Calculated properties

| Compound | Space group | Theory | Remark | Mixing enthalpy with respect to C2/m RbAg₂AuS₂ and C2/m NaAg₂AuS₂ [meV per atom] |
|---|---|---|---|---|
| ordered Rb₀.₅Na₀.₅Ag₂AuS₂ | C2/m | BLYP | doubtful: the cell and its end members may not have kept one structure | 7.553 |